Calculated properties

| Crystal | Space group | Functional | Result |
|---|---|---|---|
| orthorhombic SrZn3 | Pnma, orthorhombic | r2SCAN meta-GGA | ħω_p 3.62 eV; r.m.s. Fermi speed 4.71 ×10⁵ m/s; figure of merit ρ_0λ 19.6 ×10⁻¹⁶ Ω m²; min. plasma freq. 3.34 eV; largest principal value of ω_p 3.82 eV; electrical resistivity times electron mean free path (ρ·λ) for transport along the best axis 17.9 ×10⁻¹⁶ Ω m² |
| trigonal Cu3MgY2 | P-3m1, trigonal | r2SCAN meta-GGA | ħω_p 3.47 eV; r.m.s. Fermi speed 3.84 ×10⁵ m/s; figure of merit ρ_0λ 16.9 ×10⁻¹⁶ Ω m²; min. plasma freq. 3.31 eV; largest principal value of ω_p 3.77 eV; electrical resistivity times electron mean free path (ρ·λ) for transport along the best axis 15.0 ×10⁻¹⁶ Ω m² |
| rhombohedral Gd2I2Te | R-3m, rhombohedral | r2SCAN+rVV10 | ħω_p 1.51 eV; r.m.s. Fermi speed 3.07 ×10⁵ m/s; figure of merit ρ_0λ 77.6 ×10⁻¹⁶ Ω m²; min. plasma freq. 0.23 eV; largest principal value of ω_p 1.84 eV; electrical resistivity times electron mean free path (ρ·λ) for transport along the best axis 52.2 ×10⁻¹⁶ Ω m² |
| rhombohedral Ag3CeCl8 | R-3m, rhombohedral | r2SCAN+rVV10 | ħω_p 0.76 eV; r.m.s. Fermi speed 0.94 ×10⁵ m/s; figure of merit ρ_0λ 89.3 ×10⁻¹⁶ Ω m²; min. plasma freq. 0.46 eV; largest principal value of ω_p 0.87 eV; electrical resistivity times electron mean free path (ρ·λ) for transport along the best axis 68.9 ×10⁻¹⁶ Ω m² |
| ZrAgSn | Pnma | r2SCAN meta-GGA | ħω_p 2.76 eV; r.m.s. Fermi speed 3.97 ×10⁵ m/s; figure of merit ρ_0λ 27.8 ×10⁻¹⁶ Ω m²; min. plasma freq. 2.06 eV; largest principal value of ω_p 3.75 eV; electrical resistivity times electron mean free path (ρ·λ) for transport along the best axis 15.8 ×10⁻¹⁶ Ω m² |
| monoclinic CaGeSi | C2/m, monoclinic | r2SCAN meta-GGA | ħω_p 1.96 eV; r.m.s. Fermi speed 4.32 ×10⁵ m/s; figure of merit ρ_0λ 64.6 ×10⁻¹⁶ Ω m²; min. plasma freq. 1.69 eV; largest principal value of ω_p 2.39 eV; electrical resistivity times electron mean free path (ρ·λ) for transport along the best axis 52.4 ×10⁻¹⁶ Ω m² |
| YFe3Si2 | P6/mmm | r2SCAN meta-GGA | ħω_p 1.67 eV; r.m.s. Fermi speed 2.86 ×10⁵ m/s; figure of merit ρ_0λ 51.6 ×10⁻¹⁶ Ω m²; min. plasma freq. 1.59 eV; largest principal value of ω_p 1.84 eV; electrical resistivity times electron mean free path (ρ·λ) for transport along the best axis 48.9 ×10⁻¹⁶ Ω m² |
| cubic AgCuZnZr | F-43m, cubic | r2SCAN meta-GGA | ħω_p 4.13 eV; r.m.s. Fermi speed 5.35 ×10⁵ m/s; figure of merit ρ_0λ 16.3 ×10⁻¹⁶ Ω m² |
| orthorhombic RhTi3 | Immm, orthorhombic | r2SCAN meta-GGA | ħω_p 3.67 eV; r.m.s. Fermi speed 3.09 ×10⁵ m/s; figure of merit ρ_0λ 12.0 ×10⁻¹⁶ Ω m²; min. plasma freq. 2.65 eV; largest principal value of ω_p 4.12 eV; electrical resistivity times electron mean free path (ρ·λ) for transport along the best axis 9.62 ×10⁻¹⁶ Ω m² |
| AcURu2 | R-3m | r2SCAN meta-GGA | ħω_p 2.68 eV; r.m.s. Fermi speed 3.24 ×10⁵ m/s; figure of merit ρ_0λ 24.1 ×10⁻¹⁶ Ω m²; min. plasma freq. 1.90 eV; largest principal value of ω_p 2.99 eV; electrical resistivity times electron mean free path (ρ·λ) for transport along the best axis 19.7 ×10⁻¹⁶ Ω m² |
| monoclinic Cu2Ge4Sc3 | C2/m, monoclinic | r2SCAN meta-GGA | ħω_p 3.16 eV; r.m.s. Fermi speed 4.92 ×10⁵ m/s; figure of merit ρ_0λ 25.2 ×10⁻¹⁶ Ω m²; min. plasma freq. 2.67 eV; largest principal value of ω_p 3.46 eV; electrical resistivity times electron mean free path (ρ·λ) for transport along the best axis 22.0 ×10⁻¹⁶ Ω m² |
| orthorhombic Al5NbTi6 | Cmmm, orthorhombic | r2SCAN meta-GGA | ħω_p 1.94 eV; r.m.s. Fermi speed 1.73 ×10⁵ m/s; figure of merit ρ_0λ 24.3 ×10⁻¹⁶ Ω m²; min. plasma freq. 1.89 eV; largest principal value of ω_p 2.02 eV; electrical resistivity times electron mean free path (ρ·λ) for transport along the best axis 22.4 ×10⁻¹⁶ Ω m² |